Task: estimate the r²SCAN result for LaWO4Cl (Pnma).
Answer: energy separation between the two highest valence bands 0.00 eV

Q: What does r²SCAN give for Ge2In2O7 (Fd-3m)?
A: The energy separation between the two highest valence bands is 0.00 eV.

Task: estimate the r2SCAN+rVV10 result for Br4OW (I4/m).
Answer: energy separation between the two highest valence bands 0.00 eV

Task: estimate the r2SCAN+rVV10 result for Sr6PN2I3 (C2/m).
Answer: energy separation between the two highest valence bands 0.00 eV